Computed values

With r2SCAN meta-GGA, we obtain for an N vacancy near the interface of Si₃N₄ on polar GaN surfaces (3.4 Å inside the a-Si₃N₄ layer, measured from interface 1 with the Ga-face (0001) of GaN, site bonded to 3 Si atoms) (remark: one site in one model; shallow levels aren't counted) a q(EF = E_VBM), GaN of 1 e and an equilibrium charge state with EF at the conduction band edge of GaN of 0.00 e.

With transition-state theory with Eckart tunneling on PBE0-D3(BJ)//ωB97X-D3(BJ), we obtain for HfCl₄ + Al(C₂H₅)₃ → Hf(C₂H₅)Cl₃ + Al(C₂H₅)₂Cl (gas-phase ligand exchange) (remark: not checked against measurements; a lower saddle may exist; overstated, as the saddle lies below the reactants) a log10(k∞/cm³ molecule⁻¹ s⁻¹) at 100 °C of -13.5, a log10(k∞/cm³ molecule⁻¹ s⁻¹) at 200 °C of -13.9, a log10(k∞/cm³ molecule⁻¹ s⁻¹) at 300 °C of -14.1 and a log10(k∞/cm³ molecule⁻¹ s⁻¹) at 400 °C of -14.2.

Calculations on SiO2 [P3121] (α-quartz structure, in biaxial tension in (0001), equal strains in the plane, free along its normal) with RPBE yield a mean in-plane Cauchy stress at a biaxial strain of 0.8% of 0.65 GPa, a mean in-plane Cauchy stress at a biaxial strain of 2% of 1.92 GPa, a mean in-plane Cauchy stress at a biaxial strain of 2.5% of 2.65 GPa, a mean in-plane Cauchy stress at a biaxial strain of 3% of 3.38 GPa, a mean in-plane Cauchy stress at a biaxial strain of 4% of 4.84 GPa and a mean in-plane Cauchy stress at a biaxial strain of 6% of 7.70 GPa.

Calculations on the aqueous conversion of [GaCl2(OH)(H2O)2] (trigonal bipyramidal, singlet) to [GaCl2(OH)(H2O)3] (octahedral, singlet) (balanced by liquid water) with ωB97M-V/SMD//B3LYP-D4 with 12 explicit outer waters and a learned potential's vibrations (remark: not checked against measurements; unsure by about 10 kJ/mol) yield a standard free energy change ΔG° at 25 °C of 1.0 kJ mol⁻¹.

With transition-state theory on HSE06-D3(BJ)//r2SCAN+rVV10, we obtain for the reaction O-H* + Ru(EtCp)2 → O-Ru(EtCp)* + EtCpH (Ru(EtCp)2 = bis(ethylcyclopentadienyl)ruthenium) on amorphous Al₂O₃ surface with an OH density of 7.2 nm⁻² (1.11 nm² surface unit cell, gas-phase pressure of 10 Pa) (remark: r2SCAN+rVV10 missed its lab check on sticking probabilities; includes a surface proton's move; one patch of a glass that a learned potential made; the slab has a lower form) a log10(net TOF / s⁻¹) at 150 °C, without competing reactions of -14.8, a log10(net TOF / s⁻¹) at 250 °C, without competing reactions of -12.1, a log10(net TOF / s⁻¹) at 350 °C, without competing reactions of -10.5 and a log10(net TOF / s⁻¹) at 450 °C, without competing reactions of -9.4.

Calculations on Sn₄P₃ (tetratin triphosphide) [R3̄m] (r2SCAN-relaxed structure) with PBEsol + Boltzmann transport with a constant mean free path (remark: the same calculation in r2SCAN missed its lab check; the mean Hall coefficient's sign depends on the scattering that is assumed) yield a low-field Hall coefficient R0 for H ∥ a at T = 295 K of 2.21 ×10⁻¹⁰ m³/C, a RH (ordinary, B → 0, B ∥ c, T = 295 K, negative if electron-like) of 3.30 ×10⁻¹⁰ m³/C and a directional mean of the ordinary Hall coefficient for ωcτ ≪ 1 at 295 K (RH < 0 for electrons) of 2.57 ×10⁻¹⁰ m³/C.

Calculations on an In atom (bonded to 5 O; 3.75 Å from the defect) at interstitial H (charge +1; as a hydroxyl; nearest metals Zn at 2.4 Å, In at 2.5 Å, Zn at 2.5 Å, In at 2.6 Å and In at 2.6 Å) in amorphous InGaZnO_x (In/Ga/Zn molar ratio 4/2/3) with LAK on r2SCAN geometries (remark: such values missed their lab check, which had only other elements; a learned potential made the glass; the sign means little, as η is near 1) yield a C_Q(¹¹⁵In) of -173 MHz.

With r2SCAN+rVV10, we obtain for the etch step H(g) → H (on its neighbour Ge), with the surface's Ge-Ge parted (the first reaction of H• near the Ge-Ge back bond of (*Ge)2GeCl2; once the site has reacted with 1 Cl2) on germanium (100)-(2×1) with a single chlorine on each dimer atom (periodic surface cell, 1.28 nm² in area) (remark: includes the strain of a crowded layer; the saddle may be that of another motion) a r(Ge-H) at the TS, bond formed of 3.92 Å and a lower bound on the imaginary frequency of the transition state of 156 1/cm.

With rev-vdW-DF2//r2SCAN+rVV10, we obtain for the reaction C4H9S* → C4H8 + S* + H* at a full inhibitor layer of butanethiol (bound by BuSH + OH* → C4H9S* + H2O; 2.7 per nm²) on amorphous TiO₂ surface with an OH density of 4.1 nm⁻² (1.46 nm² of surface per supercell) (remark: r2SCAN+rVV10 missed its lab check on layers' densities and losses; one patch of a glass that a learned potential made; other bonds change too) an energy change of reaction, with the products still adsorbed of 1.20 eV, a reaction energy ΔE, products fully separated of 1.80 eV and an energy required to desorb the gaseous product of 0.60 eV.

Calculations on hexagonal wurtzite AlN having Be on 6.25% of its cation sites and compensating vacancies on 2.08% of its N sites (no applied stress, one SQS realization with cell contents Al₄₅Be₃N₄₇) with r2SCAN meta-GGA (remark: the same calculation in r2SCAN+rVV10 missed its lab check) yield an electromechanical coupling coefficient k_t² of 6.9 %.

With r2SCAN on HSE06 geometries, we obtain for a W interstitial defect (Wᵢ) in monoclinic hafnium dioxide [P2₁/c] (charge +3, spin 1/2, about C1 symmetry, nucleus: W with 7 O at 2.03 to 2.28 Å and 1 Hf at 2.52 Å, part of the defect and with the most spin) (remark: transition-metal guests' couplings missed their lab check; the orbital term is left out, and may be large; the isotropic part lacks core polarization; in a test radical the isotropic part was over 25% off the all-electron value) an axial part b of the tungsten-183 hyperfine interaction (A∥ = a_iso + 2b) of 24.3 MHz.

Calculations on Si-doped stepped Ru(101̄5) (one dopant atom on the Ru site 0.8 Å below the surface) with RPBE on rescaled rev-vdW-DF2 geometries (remark: the same calculation in rev-vdW-DF2 missed its lab check on pure metals) yield a formation energy of substitutional Si on the Ru site (referenced to the elemental solids) of -1.48 eV and an E_segr from a like site at 3.9 Å depth to this site (negative if exothermic) of -1.03 eV.

Calculations on SiF₃I(ads) → SiF₃(ads) + I(ads) on Si-terminated CoSi₂(111) with harmonic transition-state theory on r2SCAN+rVV10//rev-vdW-DF2 (remark: the same calculation in rev-vdW-DF2 missed its lab check on barriers) yield a log10(k1/s⁻¹), forward step, T = 200 °C of 8.8, a log10(k1/s⁻¹), forward step, T = 300 °C of 9.5, a log10(k1/s⁻¹), forward step, T = 400 °C of 9.9, a base-10 logarithm of the per-site reverse rate constant in s⁻¹ at 300 °C and unit coverages of -4.4 and a log10 of the reactive sticking probability at 300 °C of -4.0.

Calculations on the aqueous cleavage of the Si-N bond of Si(NH2)3-N(CH3)2 (a cluster model of SiCN) by HF2⁻ (3 further explicit waters, etchant at 1 mol/L, associative path) with ωB97M-V/SMD//B3LYP-D4 (remark: this method missed its lab check; the change with temperature is unreliable; ωB97M-V's Si-N barriers are far below those from measured etch rates) yield a ΔG‡(80 °C, largest rise from reactants or any earlier minimum) of 32.0 kJ mol⁻¹ and a common logarithm of the transition-state theory (TST) rate per bond per second in 1 molar etchant at 80 °C of 8.1.

Calculations on wurtzite AlN co-doped with Ca (16.7% of cation sites) and Zr (16.7% of cation sites) ((0001) growth plane, +3% biaxial strain, disorder represented by a single quasi-random Al₃₂Ca₈Zr₈N₄₈ supercell) with r2SCAN+rVV10 yield a calculated density of 3.582 g/cm^3, an effective IR-active phonon frequency for E ⊥ c of 522 1/cm and an effective polar phonon frequency for E ∥ c of 441 1/cm.

Calculations on Fe (single atom) / free-standing pristine 1L GaS (adsorbed state, relaxed) with r2SCAN+rVV10 (remark: this method missed its lab check) yield an atom-to-midplane distance of the sheet of 3.90 Å.

With r2SCAN meta-GGA, we obtain for wurtzite AlN doped with 4.17% In on the cation sites (zero external stress, random alloy modelled by one Al₄₆In₂N₄₈ SQS, no domain walls) (remark: not checked against measurements) a stiffness tensor element c11 of 395 GPa, a stiffness tensor element c12 of 136 GPa, a stiffness tensor element c13 of 105 GPa, a stiffness tensor element c33 of 378 GPa and a stiffness tensor element c44 of 118 GPa.

With HSE06 ΔSCF on r2SCAN+rVV10 geometries, we obtain for a surface O atom (bonded to Ga, Zn and In; 2.1 Å below the surface's top heavy atom) of bare non-crystalline InGaZnO₄ (remark: its lab check passed, but had no case like this; one small patch, and a learned potential made the glass) an O 1s CEBE (vs. vacuum, calibrated to one measured line) of 536.52 eV and an O 1s core-level shift with respect to the substrate line of 0.48 eV.

Calculations on aqueous Si-O scission with HF as the etching species (SiF₃-OSi(OH)₃ cluster for SiO₂) (3 added explicit waters, c(etchant) = 1 mol/L, along the associative path) with PBE0-D3(BJ)/SMD//B3LYP-D4 (remark: this method missed its lab check) yield a G_rel of the reactant complex (RC) at 25 °C, with the infinitely separated reactants set to zero of 17.5 kJ mol⁻¹, a relative Gibbs energy of TS1 (Si-F bond forming and H transfer, 25 °C, separated reactants taken as zero) of 25.1 kJ mol⁻¹, a ΔG of the first intermediate (adduct) vs. separated reactants at 25 °C of -7.3 kJ mol⁻¹, a free energy of the Si–O bond-forming/H-transfer transition state TS2 at 25 °C relative to the reactants at infinite separation of 28.1 kJ mol⁻¹, a Gibbs free energy of the second intermediate (adduct) relative to the separated reactants at 25 °C of 23.3 kJ mol⁻¹ and a Gibbs free energy change for forming the third intermediate (adduct) from the isolated reactants at 25 °C of 5.2 kJ mol⁻¹.

With scalar-relativistic r2SCAN, we obtain for the aluminum–nickel neutral-atom pair in isolation (lowest of the calculated electronic states) an energy of the HOMO with the atoms 0.2 Å apart of -3.55 eV, an energy of the HOMO with the atoms 0.25 Å apart of -2.65 eV, an energy of the HOMO with the atoms 0.3 Å apart of -2.39 eV, an energy of the HOMO with the atoms 0.35 Å apart of -2.28 eV, an energy of the HOMO with the atoms 0.4 Å apart of -2.53 eV and an energy of the HOMO with the atoms 0.45 Å apart of -4.23 eV.

With ωB97M-V//ωB97X-D3(BJ), we obtain for the gas-phase dissociation HfCl3(NH3)⁺ → HfCl3⁺ + NH3 (remark: not checked against measurements) a 0 K dissociation energy of 2.95 eV.

Calculations on La on Ir's site at the top of the slip by 1/6[11-2] on (111) in Ir [Fm-3m] with PBEsol on r2SCAN geometries (remark: not checked against measurements) yield a segregation energy at the site closest to the fault plane (negative = bound) of -0.737 eV.

Calculations on the gas-phase DEA reaction TiF₃(OH) + e⁻ → TiF₂(OH) + F⁻ with CCSD(T)//ωB97X-D3(BJ) (remark: not checked against measurements) yield a thermodynamic threshold energy at 0 K of 2.43 eV.

With r2SCAN meta-GGA, we obtain for an In atom (with a share of the trapped electrons; neighbours O at 2.12, 2.14, 2.19, 2.36 and 2.64 Å; nearest metal In at 2.84 Å; 1.74 Å from the defect) at an O vacancy (charge 0; the missing O was bonded to 2 In and 1 Ga; nearest metals In at 1.7 Å, In at 1.7 Å, Ga at 2.6 Å, Ga at 3.1 Å and Ga at 3.3 Å) in amorphous In-Ga-O with In:Ga = 2:1 (remark: a learned potential made the glass; it may ionize in a larger cell) an increase in s-electron count within the atomic sphere relative to the same atom without the defect of 0.09.

With r2SCAN ΔSCF on r2SCAN+rVV10 geometries, we obtain for a Si atom (in C6H15O3Si; bonded to 3 O, and to Si of the surface) of the adsorbed product of the step Si-H* + Si(OEt)4 → Si-Si(OEt)3* + EtOH on Si(100)-(2×1) with two H atoms per dimer, one at each end (coverage 0.85 × 10¹⁴ cm⁻²) (remark: its lab check passed, but had no case like this; the product may have lower forms) a Si 2p3/2 binding energy (referenced to the vacuum level of the adsorbate-free surface, calibrated to one measured line) of 105.98 eV, a Si 2p3/2 core-level shift with respect to the substrate line of 2.13 eV, a Si 2p3/2 CLS in the initial-state approximation, relative to the substrate peak of 0.73 eV and a final-state component of the Si 2p3/2 CLS (referenced to the substrate line) of 1.40 eV.

With r2SCAN meta-GGA, we obtain for an ordered alloy with indium at a site fraction x = 1/4 on the gallium sublattice of GaN (gallium mononitride) [P6₃mc] (hexagonal wurtzite, P3m1-symmetric Ga₃InN₄ cell with no net charge, containing pure In (0001) atomic layers, stretched along [0001], free of lateral and shear stress) (remark: on a coarse k-mesh that may miss the band edges) an energy gap Eg at the strain where the r2SCAN stress is largest (top of the filled states to bottom of the empty states, vanishing if the solute adds free electrons or holes) of 0.00 eV.

Calculations on a dangling bond on twofold Hf-coordinated O with H added near the interface between amorphous HfO₂ and a WSe₂ monolayer (1.6 Å into the a-HfO₂ from interface 1) with HSE06+D3(BJ) (remark: one site in one model; a lower structure may be missing; not checked against measurements) yield a passivation reaction energy (negative if exothermic) exchanging atoms with H2 molecules (Fermi level at mid-gap of monolayer WSe2) of -1.12 eV.

Calculations on a Hg substitutional on Zr (Hg_Zr) in monoclinic zirconium oxide [P2₁/c] (overall spin moment 1 μB when the defect charge is -3, 0 μB when it is -4) with HSE06 + one-dimensional multiphonon theory (remark: one charge is never the lowest (negative U); it has rearranged away from the named sites; other routes probably dominate; the repulsion is overstated; such values missed their lab check badly, and real capture can be far faster) yield a direct non-radiative multiphonon capture cross-section for electrons at 300 K, defect initially in charge state -3 of 5.8e-22 cm², a direct non-radiative multiphonon capture cross-section for electrons at 150 K, defect initially in charge state -3 of 2.2e-23 cm², a direct non-radiative multiphonon capture cross-section for electrons at 450 K, defect initially in charge state -3 of 2.5e-21 cm², a nonradiative electron capture coefficient at 300 K, direct multiphonon emission, for a center initially in charge state -3 of 3.9e-15 cm³/s and an apparent activation energy for thermally activated electron capture, from σn(T) near 300 K, capture at charge -3 of 0.10 eV.

Calculations on ordinary oxygen site in the vicinity of the interface of amorphous Al₂O₃ on amorphous InGaZnO₄ (3.8 Å into the amorphous InGaZnO4 from interface 1, total charge +1, reaction: O-H → H on another O, sought towards the channel's middle) with r2SCAN meta-GGA (remark: one path at one site in one model; the reactants have a lower arrangement; not checked against measurements) yield a barrier for the forward reaction of 0.45 eV and a ΔE_rxn of -0.77 eV.

Calculations on Lu-Ta co-doped m-Hf₀.₅Zr₀.₅O₂ (P21/c), 3.12 cat% Lu and 3.12 cat% Ta (no applied stress, one SQS realization with cell contents Hf₁₅Zr₁₅LuTaO₆₄) with r2SCAN+rVV10 yield a mean static k value at fixed strain of 18.7, a lowest eigenvalue of the clamped static dielectric tensor of 15.2, an ε2^S (static, ε1^S ≤ ε2^S ≤ ε3^S, principal values) of 19.6 and a highest principal static k value at fixed strain of 21.3.

Calculations on the reaction O-H* + MoO2Cl2 → O-MoO2Cl* + HCl at a full inhibitor layer of 3-hexyne (bound by hexyne + H* → C6H11*; 2.7 per nm²), less one molecule per cell, on amorphous MoO₃ with 4.1 OH/nm² (model of the native oxide on Mo) (1.46 nm² of surface per supercell) with r2SCAN+rVV10 (remark: not checked against measurements; one patch of a glass that a learned potential made) yield a reaction energy including product desorption, relative to the separated reactants of 0.40 eV.

With r2SCAN meta-GGA, we obtain for a Ga atom (bonded to 5 O; 3.53 Å from the defect) at an O vacancy holding one H (charge -1; as H on metal; the missing O was bonded to 1 In and 2 Ga; nearest metals Ga at 1.6 Å, Ga at 2.2 Å, In at 2.5 Å, Ga at 2.7 Å and Ga at 3.5 Å) in amorphous InGaZnO_x (In/Ga/Zn molar ratio 2/3/1) (remark: not checked against measurements; a learned potential made the glass; it may ionize in a larger cell; metals trap two of the electrons, and in HSE06 such forms are almost never as stable as charge +1; without the cell's charged background, about 0.2 eV higher per unit of positive charge; with the core hole its sign may differ) an initial-state gallium 1s core-electron binding energy minus its mean value in the film without defects of -0.80 eV and an initial-state contribution to the Ga 1s binding energy shift, referenced to the same atom with no defect present of -0.27 eV.